Simulation summary

Formula & System & Functional & Remark & Result \\
\hline
splitting of the SiF$_{3}$-OB(OH)$_{2}$ cluster (borosilicate glass model) at its Si-O linkage by F⁻ in aqueous medium & 3 further explicit waters, etchant at 1 mol/L, associative path & ωB97M-V/SMD//B3LYP-D4 & this method missed its lab check & electronic energy of the reactant complex relative to the separated reactants -54.8 kJ/mol; electronic energy of the first intermediate relative to the separated reactants (adduct) -115.2 kJ/mol; electronic energy of the second transition state relative to the separated reactants (Si-O forms) -93.2 kJ/mol; electronic energy of the second intermediate relative to the separated reactants (adduct) -122.1 kJ/mol; electronic energy of the third transition state relative to the separated reactants (3 H transfers) -80.6 kJ/mol; electronic energy of the third intermediate relative to the separated reactants (adduct) -108.8 kJ/mol \\
reaction of the Cl⁻ anion with Al(OH)$_{2}$(H$_{2}$O)–OAl(OH)$_{2}$(H$_{2}$O) (model compound for Al$_{2}$O$_{3}$) that cleaves the Al–O linkage in water & 3 further explicit waters, etchant at 1 mol/L, a path on which the metal first binds the new group & ωB97M-V/SMD//B3LYP-D4 & this method missed its lab check; includes the metal's uptake of water; the metal may hold too few waters; forms with a further bridge, which can be much lower, were left out & electronic energy of the reactant complex relative to the separated reactants -79.6 kJ/mol; electronic energy of the first transition state relative to the separated reactants (Al-Cl forms) -63.7 kJ/mol; electronic energy of the intermediate relative to the separated reactants (with the bond whole and a new group other than water on the metal) -69.7 kJ/mol; electronic energy of the second transition state relative to the separated reactants (Al-O breaks) -39.0 kJ/mol; electronic energy of the product complex relative to the separated reactants -54.4 kJ/mol \\
the aqueous cleavage of the Si-H bond of Si(OH)2F-H by OH⁻ & 3 further explicit waters, etchant at 1 mol/L, associative path & ωB97M-V/SMD//B3LYP-D4 & this method missed its lab check & electronic energy of the reactant complex relative to the separated reactants -97.4 kJ/mol; electronic energy of the first transition state relative to the separated reactants (Si-O forms) -42.1 kJ/mol; electronic energy of the first intermediate relative to the separated reactants (adduct) -101.5 kJ/mol; electronic energy of the second transition state relative to the separated reactants (Si-H breaks) -41.6 kJ/mol; electronic energy of the second intermediate relative to the separated reactants (with the bond broken and a new group on the center) -61.2 kJ/mol; electronic energy of the third transition state relative to the separated reactants (H transfer) -58.7 kJ/mol \\
the aqueous cleavage of the P-O bond of PH(O)(OCH2CH3)-OCH2CH3 by acid hydrolysis with H3O⁺ & 3 further explicit waters, etchant at 1 mol/L, associative path & ωB97M-V/SMD//B3LYP-D4 & this method missed its lab check; probably too high, as the hydronium must stay beside the bond & electronic energy of the reactant complex relative to the separated reactants -46.3 kJ/mol; electronic energy of the first transition state relative to the separated reactants (P-O forms) 51.3 kJ/mol; electronic energy of the first intermediate relative to the separated reactants (adduct) 27.8 kJ/mol; electronic energy of the second transition state relative to the separated reactants (H transfer) 37.0 kJ/mol; electronic energy of the second intermediate relative to the separated reactants (adduct) 26.6 kJ/mol; electronic energy of the third transition state relative to the separated reactants (P-O breaks and H transfer) 31.5 kJ/mol \\
Ga–As oxidation by H$_{2}$O$_{2}$(aq) in GaAs modeled as the Ga(OH)$_{2}$(H$_{2}$O)-AsH$_{2}$ cluster & 2 further explicit waters, etchant at 1 mol/L, multistep oxidation & ωB97M-V/SMD//B3LYP-D4 & this method missed its lab check; includes the metal's uptake of water; the metal may hold too few waters & electronic energy of the reactant complex relative to the separated reactants -67.0 kJ/mol; electronic energy of the intermediate relative to the separated reactants (with the bond whole and no new group other than water on the metal after the oxidant has split) -341.9 kJ/mol; electronic energy of the second transition state relative to the separated reactants (Ga-O forms and Ga-As breaks) -324.2 kJ/mol; electronic energy of the product complex relative to the separated reactants -373.8 kJ/mol \\
aqueous Ti-O scission with H$_{2}$SO$_{4}$ as the etching species (Ti(OH)$_{3}$-OTi(OH)$_{3}$ cluster for TiO$_{2}$) & 3 further explicit waters, etchant at 1 mol/L, its parts already together, a path on which the metal first binds the new group & ωB97M-V/SMD//B3LYP-D4 & this method missed its lab check; includes the metal's uptake of water; the metal may hold too few waters; forms with a further bridge, which can be much lower, were left out & electronic energy of the reactant complex relative to the separated reactants -106.5 kJ/mol; electronic energy of the first transition state relative to the separated reactants (Ti-O forms) -44.5 kJ/mol; electronic energy of the intermediate relative to the separated reactants (with the bond whole and a new group other than water on the metal) -115.4 kJ/mol; electronic energy of the second transition state relative to the separated reactants (Ti-O breaks) -98.4 kJ/mol; electronic energy of the product complex relative to the separated reactants -101.5 kJ/mol \\
peracetic acid (PAA) oxidation of the Si–Si bond of the Si model cluster Si(SiH$_{3}$)$_{2}$(OH)–SiH$_{3}$ in aqueous solution & 3 further explicit waters, etchant at 1 mol/L, multistep oxidation & ωB97M-V/SMD//B3LYP-D4 & this method missed its lab check & electronic energy of the reactant complex relative to the separated reactants -39.0 kJ/mol; electronic energy of the first transition state relative to the separated reactants (Si-O forms) 17.9 kJ/mol; electronic energy of the intermediate relative to the separated reactants (adduct) 13.0 kJ/mol; electronic energy of the second transition state relative to the separated reactants (Si-O forms, Si-Si breaks and O-O breaks) 23.6 kJ/mol; electronic energy of the product complex relative to the separated reactants -565.4 kJ/mol \\
aqueous cleavage of the Si-O bond of SiF-O at a corner of the cage Si4O6, whose other corners bear H (a cluster model of SiO2) by acid hydrolysis with H3O⁺ & 3 further explicit waters, etchant at 1 mol/L, associative path & ωB97M-V/SMD//B3LYP-D4 & this method missed its lab check; probably too high, as the hydronium must stay beside the bond & electronic energy of the reactant complex relative to the separated reactants -23.5 kJ/mol; electronic energy of the first transition state relative to the separated reactants (Si-O forms and H transfer) -12.0 kJ/mol; electronic energy of the first intermediate relative to the separated reactants (adduct) -18.3 kJ/mol; electronic energy of the second transition state relative to the separated reactants (Si-O forms and H transfer) -4.0 kJ/mol; electronic energy of the second intermediate relative to the separated reactants (adduct) -32.5 kJ/mol; electronic energy of the third transition state relative to the separated reactants (H transfer) -19.4 kJ/mol \\
aqueous oxidation of the Si-Si bond of Si(OH)F-Si on an edge of a ten-atom cage cut from silicon and capped with H, as on a (100) face (a cluster model of silicon) by peracetic acid & 3 further explicit waters, etchant at 1 mol/L, multistep oxidation & ωB97M-V/SMD//B3LYP-D4 & this method missed its lab check & electronic energy of the reactant complex relative to the separated reactants -45.4 kJ/mol; electronic energy of the first transition state relative to the separated reactants (Si-O forms and H transfer) -18.3 kJ/mol; electronic energy of the intermediate relative to the separated reactants (adduct) -31.5 kJ/mol; electronic energy of the second transition state relative to the separated reactants (Si-O forms, Si-Si breaks, O-O breaks and H transfer) 7.1 kJ/mol; electronic energy of the product complex relative to the separated reactants -569.4 kJ/mol \\
the aqueous cleavage of the Si-Si bond of Si(OH)F2-SiH3 (a cluster model of silicon) by water & 3 further explicit waters, in pure water, associative path & ωB97M-V/SMD//B3LYP-D4 & this method missed its lab check & electronic energy of the reactant complex relative to the separated reactants -30.2 kJ/mol; electronic energy of the first transition state relative to the separated reactants (Si-O forms and 2 H transfers) 3.8 kJ/mol; electronic energy of the intermediate relative to the separated reactants (adduct) -29.6 kJ/mol; electronic energy of the second transition state relative to the separated reactants (Si-Si breaks and 3 H transfers) 48.8 kJ/mol; electronic energy of the product complex relative to the separated reactants -142.6 kJ/mol \\
Si–O bond-breaking reaction in the etching of SiO$_{2}$ by aqueous OH⁻ with N(CH$_{3}$)$_{4}$⁺, modeled by the Si(OSiH$_{3}$)(OH)$_{2}$-OSiH$_{3}$ cluster & 3 further explicit waters, etchant at 1 mol/L, its parts already together, associative path & ωB97M-V/SMD//B3LYP-D4 & this method missed its lab check & electronic energy of the reactant complex relative to the separated reactants -95.2 kJ/mol; electronic energy of the first transition state relative to the separated reactants (Si-O forms and H transfer) -52.2 kJ/mol; electronic energy of the intermediate relative to the separated reactants (adduct) -93.0 kJ/mol; electronic energy of the second transition state relative to the separated reactants (Si-O breaks) -62.5 kJ/mol; electronic energy of the product complex relative to the separated reactants -94.4 kJ/mol \\
oxidation of the Ge–Si bond in the SiGe cluster model Ge(OH)$_{3}$-SiH$_{3}$ by HO$_{2}$⁻ in water & 3 further explicit waters, etchant at 1 mol/L, multistep oxidation & ωB97M-V/SMD//B3LYP-D4 & this method missed its lab check & electronic energy of the reactant complex relative to the separated reactants -61.1 kJ/mol; electronic energy of the first transition state relative to the separated reactants (Si-O forms) -55.5 kJ/mol; electronic energy of the first intermediate relative to the separated reactants (with the bond whole) -77.0 kJ/mol; electronic energy of the second transition state relative to the separated reactants (Ge-Si breaks) -64.3 kJ/mol; electronic energy of the second intermediate relative to the separated reactants (with the bond broken and nothing in its place) -124.6 kJ/mol; electronic energy of the third transition state relative to the separated reactants (Si-O forms and H transfer) -82.8 kJ/mol \\
aqueous Mo-O scission with H$_{3}$PO$_{4}$ as the etching species (MoO$_{2}$(OH)-OMoO$_{2}$OH cluster for MoO$_{3}$) & 3 further explicit waters, etchant at 1 mol/L, a path on which the metal first binds the new group & ωB97M-V/SMD//B3LYP-D4 & this method missed its lab check; includes the metal's uptake of water; the metal may hold too few waters; forms with a further bridge, which can be much lower, were left out & electronic energy of the reactant complex relative to the separated reactants -68.1 kJ/mol; electronic energy of the first transition state relative to the separated reactants (Mo-O forms) -46.8 kJ/mol; electronic energy of the intermediate relative to the separated reactants (with the bond whole and a new group other than water on the metal) -63.1 kJ/mol; electronic energy of the second transition state relative to the separated reactants (Mo-O breaks) -38.5 kJ/mol; electronic energy of the product complex relative to the separated reactants -51.3 kJ/mol \\
the aqueous cleavage of the Si-Si bond of SiH-Si at a corner of a ten-atom cage cut from silicon and capped with H, as on a (111) face (a cluster model of silicon) by F⁻ & 3 further explicit waters, etchant at 1 mol/L, associative path & ωB97M-V/SMD//B3LYP-D4 & this method missed its lab check & electronic energy of the reactant complex relative to the separated reactants -26.4 kJ/mol; electronic energy of the first transition state relative to the separated reactants (Si-F forms) 9.9 kJ/mol; electronic energy of the first intermediate relative to the separated reactants (adduct) -11.6 kJ/mol; electronic energy of the second intermediate relative to the separated reactants (with the bond broken and a new group on the center) 25.2 kJ/mol; electronic energy of the third intermediate relative to the separated reactants (with the bond broken and a new group on the center) 28.0 kJ/mol; electronic energy of the fourth transition state relative to the separated reactants (H transfer) 48.2 kJ/mol \\
Si(NH$_{2}$)-NH + H$_{3}$PO$_{4}$ reaction (aq, Si–N cleavage, corner site of the Si$_{4}$(NH)$_{6}$ cage model of silicon nitride, other corners bearing H) & 3 further explicit waters, etchant at 1 mol/L, direct path with no adduct & ωB97M-V/SMD//B3LYP-D4 & this method missed its lab check & electronic energy of the reactant complex relative to the separated reactants -78.5 kJ/mol; electronic energy of the transition state relative to the separated reactants (Si-O forms and Si-N breaks) -67.7 kJ/mol; electronic energy of the product complex relative to the separated reactants -218.1 kJ/mol \\
aqueous cleavage of the In-O bond of In(OH)2(H2O)-OGa(OH)2(H2O) (a cluster model of an oxide of In, Ga, Zn or Sn, such as IGZO or ITO) by HF with H3O⁺ & 3 further explicit waters, etchant at 1 mol/L, its parts already together, a path on which the metal first binds the new group & ωB97M-V/SMD//B3LYP-D4 & this method missed its lab check; includes the metal's uptake of water; the metal may hold too few waters; forms with a further bridge, which can be much lower, were left out & electronic energy of the reactant complex relative to the separated reactants -202.9 kJ/mol; electronic energy of the first transition state relative to the separated reactants (In-F forms) -176.2 kJ/mol; electronic energy of the intermediate relative to the separated reactants (with the bond whole and a new group other than water on the metal) -219.3 kJ/mol; electronic energy of the second transition state relative to the separated reactants (In-O breaks) -164.2 kJ/mol; electronic energy of the product complex relative to the separated reactants -198.6 kJ/mol \\
the aqueous cleavage of the Si-Si bond of SiH(SiH3)2-SiH3 (a cluster model of silicon) by water (helped by ethylenediamine) & 3 further explicit waters, etchant at 1 mol/L, associative path & ωB97M-V/SMD//B3LYP-D4 & this method missed its lab check & electronic energy of the reactant complex relative to the separated reactants -29.5 kJ/mol; electronic energy of the first transition state relative to the separated reactants (Si-O forms) 10.1 kJ/mol; electronic energy of the first intermediate relative to the separated reactants (adduct) -2.7 kJ/mol; electronic energy of the second transition state relative to the separated reactants (Si-Si breaks and H transfer) 26.3 kJ/mol; electronic energy of the second intermediate relative to the separated reactants (with the bond broken and a new group on the center) 16.8 kJ/mol; electronic energy of the third transition state relative to the separated reactants (H transfer) 36.0 kJ/mol \\
breaking of the silicon-silicon bond in SiH$_{2}$(OH)-SiH$_{2}$OH (a molecular model of silicon) by the OH⁻ ion in water & 3 further explicit waters, etchant at 1 mol/L, associative path & ωB97M-V/SMD//B3LYP-D4 & this method missed its lab check & electronic energy of the reactant complex relative to the separated reactants -88.4 kJ/mol; electronic energy of the first transition state relative to the separated reactants (Si-O forms and H transfer) -42.2 kJ/mol; electronic energy of the first intermediate relative to the separated reactants (adduct) -70.9 kJ/mol; electronic energy of the second transition state relative to the separated reactants (Si-Si breaks) -49.0 kJ/mol; electronic energy of the second intermediate relative to the separated reactants (with the bond broken and a new group on the center) -75.2 kJ/mol; electronic energy of the third transition state relative to the separated reactants (H transfer) -66.8 kJ/mol \\
Si–O bond cleavage in Si(OH)$_{3}$-OB(OH)$_{2}$ (a borosilicate glass cluster model) by H$_{3}$PO$_{4}$ in aqueous solution & 3 further explicit waters, etchant at 1 mol/L, associative path & ωB97M-V/SMD//B3LYP-D4 & this method missed its lab check & electronic energy of the reactant complex relative to the separated reactants -60.7 kJ/mol; electronic energy of the first transition state relative to the separated reactants (Si-O forms) -23.5 kJ/mol; electronic energy of the intermediate relative to the separated reactants (adduct) -30.9 kJ/mol; electronic energy of the second transition state relative to the separated reactants (Si-O breaks and H transfer) -7.3 kJ/mol; electronic energy of the product complex relative to the separated reactants -59.5 kJ/mol \\
HF-promoted aqueous hydrolysis of the Si-Si bond of SiH$_{2}$(SiH$_{3}$)-SiH$_{3}$ (Si cluster model) & 3 further explicit waters, etchant at 1 mol/L, direct path with no adduct & ωB97M-V/SMD//B3LYP-D4 & this method missed its lab check & electronic energy of the reactant complex relative to the separated reactants -20.8 kJ/mol; electronic energy of the transition state relative to the separated reactants (Si-O forms, Si-Si breaks and 4 H transfers) 96.2 kJ/mol; electronic energy of the product complex relative to the separated reactants -80.8 kJ/mol \\
cleavage of the Si–H bond in SiH(SiH$_{3}$)$_{2}$-H (Si cluster model) by aqueous HF$_{2}$⁻ & 1 further explicit water, etchant at 1 mol/L, associative path & ωB97M-V/SMD//B3LYP-D4 & this method missed its lab check; with so few waters the separated reactants lie too high, so the etchant seems too reactive & electronic energy of the reactant complex relative to the separated reactants -14.3 kJ/mol; electronic energy of the first transition state relative to the separated reactants (Si-F forms) 12.9 kJ/mol; electronic energy of the intermediate relative to the separated reactants (adduct) 8.4 kJ/mol; electronic energy of the second transition state relative to the separated reactants (Si-F forms, Si-H breaks and H transfer) 38.8 kJ/mol; electronic energy of the product complex relative to the separated reactants -82.2 kJ/mol \\